[PBEsol] W substituting for Si at the (112)[1-10] symmetric tilt grain boundary in C11b WSi2, one antisite atom per 0.82 nm² (remark: not checked against measurements; the antisite atom relaxes over 1 Å off that site): ΔE_seg for the lowest-energy segregation site, bulk WSi2 substitutional reference (negative = attractive) = -2.68 eV